crystal & space group & system & functional & remark & result \\
\hline
Si$_{3}$N$_{4}$/GaN(1-100) interface with a nearby nitrogen vacancy & - & interface 2, 4.4 Å into GaN, 4×Ga coordination & HISS & one site in one model; shallow levels aren't counted & stable charge state at the VBM of GaN 1 e; lowest-energy charge state with the Fermi level at the GaN CBM -1 e \\
free-standing α-PbO$_{2}$-type (Pbcn) TiO$_{2}$(100) slab with 6 cation layers & - & 3 adsorbed H$_{2}$O per face per 27 Å² surface unit cell, indices based on a 4.5 × 5.5 × 4.9 Å unit cell & r2SCAN+rVV10 & not checked against measurements & average Bader charge on the cations of cation plane 1, counting inwards from the surface (mean of the two sides) 2.36 e; average Bader charge on the cations of cation plane 2, counting inwards from the surface (mean of the two sides) 2.35 e; average Bader charge on the cations of cation plane 3, counting inwards from the surface (mean of the two sides) 2.35 e \\
reaction Mo((CH$_{3}$)$_{3}$CN)2(N(CH$_{3}$)$_{2}$)2* → Mo((CH$_{3}$)$_{3}$CN)(N(CH$_{3}$)$_{2}$)2* + (CH$_{3}$)$_{3}$CN* on Mo(321) precovered with 5.4 Al per nm² & - & slab cell with a surface area of 1.67 nm² & harmonic transition-state theory on optB88-vdW//rev-vdW-DF2 & the same calculation in rev-vdW-DF2 missed its lab check on clean surfaces' barriers; may be too fast, as any rise to the separated fragments isn't counted & 200 °C forward rate constant, log10(k/s⁻¹) 13.0; 300 °C forward rate constant, log10(k/s⁻¹) 13.1; 400 °C forward rate constant, log10(k/s⁻¹) 13.1; log10 of the reactive sticking probability at 300 °C 0.0 \\
BN & F-43m & nitrogen recoil atom, 56.3 eV PKA bonded to 4 B, 184-atom supercell, 0 K, recoil along [0.32 -0.48 1], 26° from the direction to a bonded neighbor, impact parameter 0.6 Å relative to the N atom 4.4 Å ahead, single trajectory & DFT-r2SCAN & not checked against measurements & excess potential energy ΔE$_{pot}$ over the pristine lattice at the trajectory's highest-energy snapshot 46.61 eV \\